DFT results

TASK run on regular Ga atom (as a self-trapping site) near the interface of amorphous SiO2 on amorphous InGaZnO4 (model 2), layer: amorphous InGaZnO4, distance from interface 2: 6.1 Å, bonded atoms: 4 O (remark: one site in one model; shallow levels aren't counted) finished: q for E_VBM ≤ EF ≤ E_CBM in a-InGaZnO4 = 0.00 e
r2SCAN run on V_O–2F complex near the interface of a-Al2O3 on a-InGaZnO4, distance from interface 2 into the amorphous Al2O3: 0.4 Å (remark: one site in one model; shallow levels aren't counted; includes a wider rearrangement of the stack) finished: q for E_VBM ≤ EF ≤ E_CBM in a-InGaZnO4 = 0.00 e